First-principles data

tetragonal Ir₂ZnZr (111) (space group P4/mmm) was studied in r²SCAN, where its surface energy equals 1.93 J m⁻².